Simulation summary

When the (110) facet of orthorhombic TbDy2Pd [No. 62] is calculated with r²SCAN, the E_surf is 1.14 J/m2.